First-principles data

orthorhombic Ba₂CaP₂ [Cmcm]
functional: DFT-HSE06
electron Fermi-surface complexity factor calculated with the HSE06 hybrid functional: 1.3
me* (HSE06, lightest direction): 0.24 m₀
maximum eigenvalue of the electron effective mass tensor at the HSE06 level: 1.47 m₀
minimum same-k energy spacing from the lowest conduction band to the next near the conduction band minimum in HSE06: 0.26 eV
assured electron Fermi-surface complexity factor Nv*K* at the HSE06 level: 1.3
assured HSE06 electron DOS effective mass: 0.48 m₀

Sn5O2(PO4)2 [P-1]
functional: DFT-HSE06
electron Fermi-surface complexity factor calculated with the HSE06 hybrid functional: 2.1
me* (HSE06, lightest direction): 0.48 m₀
minimum same-k energy spacing from the lowest conduction band to the next near the conduction band minimum in HSE06: 0.46 eV
assured electron Fermi-surface complexity factor Nv*K* at the HSE06 level: 2.1
assured HSE06 electron DOS effective mass: 1.40 m₀
minimum direct CB1–CB2 splitting near the CBM (HSE06, up to 5 eV): 0.46 eV

rhombohedral ordered ZnSe₀.₈S₀.₂ [R3m]
functional: DFT-HSE06
electron Fermi-surface complexity factor calculated with the HSE06 hybrid functional: 0.9
me* (HSE06, lightest direction): 0.16 m₀
maximum eigenvalue of the electron effective mass tensor at the HSE06 level: 0.16 m₀
minimum same-k energy spacing from the lowest conduction band to the next near the conduction band minimum in HSE06: 0.99 eV
assured electron Fermi-surface complexity factor Nv*K* at the HSE06 level: 0.9
assured HSE06 electron DOS effective mass: 0.15 m₀

Mg3Se2S [Cmc21]
functional: DFT-HSE06
electron Fermi-surface complexity factor calculated with the HSE06 hybrid functional: 1
me* (HSE06, lightest direction): 0.22 m₀
maximum eigenvalue of the electron effective mass tensor at the HSE06 level: 0.24 m₀
minimum same-k energy spacing from the lowest conduction band to the next near the conduction band minimum in HSE06: 1.21 eV
assured electron Fermi-surface complexity factor Nv*K* at the HSE06 level: 1
assured HSE06 electron DOS effective mass: 0.23 m₀

zinc monoselenide
functional: DFT-HSE06
electron Fermi-surface complexity factor calculated with the HSE06 hybrid functional: 0.9
me* (HSE06, lightest direction): 0.14 m₀
maximum eigenvalue of the electron effective mass tensor at the HSE06 level: 0.14 m₀
assured electron Fermi-surface complexity factor Nv*K* at the HSE06 level: 0.9
assured HSE06 electron DOS effective mass: 0.14 m₀
minimum direct CB1–CB2 splitting near the CBM (HSE06, up to 5 eV): 4.36 eV

orthorhombic SrCa₂O₃ [Immm]
functional: DFT-HSE06
electron Fermi-surface complexity factor calculated with the HSE06 hybrid functional: 2.9
me* (HSE06, lightest direction): 0.51 m₀
maximum eigenvalue of the electron effective mass tensor at the HSE06 level: 0.57 m₀
minimum same-k energy spacing from the lowest conduction band to the next near the conduction band minimum in HSE06: 1 eV
assured electron Fermi-surface complexity factor Nv*K* at the HSE06 level: 1.2
assured HSE06 electron DOS effective mass: 0.61 m₀